First-principles data

Y2PdNiAl4 in Amm2 | OFR2 | theoretical band gap: 0.0 eV
AgScO in P4/nmm, constrained to the LuAgO lattice | PBEsol+U | theoretical band gap: 0.0 eV
Ta₄Zr₄Se₃S in I4mm, constrained to the Ti₄Ta₄Se₃S lattice | HSEsol | theoretical band gap: 0.0 eV
MnK₂Cl₅Br in I4mm | SCAN+rVV10 | theoretical band gap: 1.1 eV